Calculated properties

According to PW6B95-D3(BJ)//ωB97X-D3(BJ), the gas-phase protolysis MoH2Cp2 + (CH3)3CNH2 → MoH((CH3)3CNH)Cp2 + H2 (remark: the same calculation in ωB97M-V missed its lab check on transition metals' reaction enthalpies) has a ΔH_rxn at 298 K of 63.6 kJ mol⁻¹.
At the PW6B95-D3(BJ)//ωB97X-D3(BJ) level, the vapor-phase oxidative addition (OA) step MoI₄ + Si₂H₆ → Mo(SiH₃)₂I₄ (remark: the same calculation in ωB97M-V missed its lab check on transition metals' reaction enthalpies; a species has a lower, rearranged form) shows a ΔH_rxn at 298 K of 80.6 kJ mol⁻¹.
According to CCSD(T)//ωB97X-D3(BJ), WO(OH)₂Cl₂ + H₂O → WO(OH)₃Cl + HCl (gas-phase protonolysis) (remark: the same calculation in ωB97M-V missed its lab check on transition metals' reaction enthalpies) has a ΔH_rxn at 298 K of 10.4 kJ mol⁻¹.
According to PW6B95-D3(BJ)//ωB97X-D3(BJ), the gas-phase reaction Hf(CH3O)3Cp + SiH(OSiH3)3 → Hf(Si(OSiH3)3)(CH3O)3 + CpH (second reactant: a molecular model of a hydride; surface modeled: silica) (remark: not checked against measurements) has a ΔH_rxn at 298 K of 176.4 kJ mol⁻¹.
At the PW6B95-D3(BJ)//ωB97X-D3(BJ) (ωB97X-V for some structures) level, the gas-phase reaction Ru(C6H6) + Si(OH)(NH2)3 → RuH(OSi(NH2)3)(C6H6) (second reactant: a molecular model of a silanol on nitride; surface modeled: silicon nitride) (remark: not checked against measurements; the new group bends back onto the metal, which a surface may not allow) shows a ΔH_rxn at 298 K of -217.7 kJ mol⁻¹.
According to PW6B95-D3(BJ)//ωB97X-D3(BJ), the gas-phase protolysis WH2(O)Cl2 + H2 → WH3(O)Cl + HCl (remark: the same calculation in ωB97M-V missed its lab check on transition metals' reaction enthalpies) has a ΔH_rxn at 298 K of 95.4 kJ mol⁻¹.
According to r2SCAN-D4//ωB97X-D3(BJ), the gas-phase ligand exchange Ru(CH2CHCH2)2(cod) + AlCl3 → Ru(CH2CHCH2)(cod)Cl + Al(CH2CHCH2)Cl2 (cod: 1,5-cyclooctadiene) (remark: not checked against measurements) has a ΔH_rxn at 298 K of 117.7 kJ mol⁻¹.
According to CCSD(T)//ωB97X-D3(BJ), BBr₂OH + H₂O → BBr(OH)₂ + HBr (gas-phase protonolysis) has a ΔH_rxn at 298 K of -60.6 kJ mol⁻¹.
According to PW6B95-D3(BJ)//ωB97X-D3(BJ), the gas-phase oxidative addition Mo(CH2CHCH2)Cp(CO) + CH4 → MoH(CH2CHCH2)(CH3)Cp(CO) (remark: the same calculation in ωB97M-V missed its lab check on transition metals' reaction enthalpies; the path may end in a higher isomer of the product) has a ΔH_rxn at 298 K of 3.5 kJ mol⁻¹.
According to r2SCAN-D4//ωB97X-D3(BJ), the gas-phase silylation IrCl(CO)3 + SiH2Cl2 → Ir(SiHCl2)(CO)3 + HCl (remark: not checked against measurements) has a ΔH_rxn at 298 K of 24.5 kJ mol⁻¹.
At the r2SCAN-D4//ωB97X-D3(BJ) level, the gas-phase ligand exchange NbHCl4 + AlH3 → NbH2Cl3 + AlH2Cl (remark: not checked against measurements) shows a ΔH_rxn at 298 K of -23.1 kJ mol⁻¹.
At the ωB97M-V//ωB97X-D3(BJ) level, the gas-phase protolysis SiBr2(OH)2 + H2O → SiBr(OH)3 + HBr shows a ΔH_rxn at 298 K of -28.8 kJ mol⁻¹, a Gibbs free energy of reaction at 100 °C and 1 bar of -25.8 kJ mol⁻¹, a Gibbs free energy of reaction at 200 °C and 1 bar of -25.2 kJ mol⁻¹, a Gibbs free energy of reaction at 300 °C and 1 bar of -24.8 kJ mol⁻¹ and a Gibbs free energy of reaction at 400 °C and 1 bar of -24.5 kJ mol⁻¹.
According to PBE0-D3(BJ)//ωB97X-D3(BJ), the gas-phase ligand exchange NiCp(NO) + AlH3 → NiH(NO) + AlH2Cp (remark: not checked against measurements; spin-contaminated) has a ΔH_rxn at 298 K of 119.2 kJ mol⁻¹.
According to PBE0-D3(BJ)//ωB97X-D3(BJ), the gas-phase ligand exchange AlH2Cl + BH3 → AlH3 + BH2Cl (remark: not checked against measurements) has a ΔH_rxn at 298 K of 60.2 kJ mol⁻¹.
At the PW6B95-D3(BJ)//ωB97X-D3(BJ) level, the gas-phase insertion Al(CH3)2Cl + SiHCl → Al(SiHClCH3)(CH3)Cl shows a ΔH_rxn at 298 K of -188.7 kJ mol⁻¹.
At the CCSD(T)//ωB97X-D3(BJ) level, the vapor-phase oxidative addition (OA) step RhH(CO)₃ + HBr → RhH₂Br(CO)₃ (remark: the same calculation in ωB97M-V missed its lab check on transition metals' reaction enthalpies) shows a ΔH_rxn at 298 K of -61.0 kJ mol⁻¹.